{"compound": "WO3", "space_group": "P4/nmm", "method": "GGA-PBEsol", "energy difference ΔE with respect to the P21/c phase [meV per atom]": 3.95}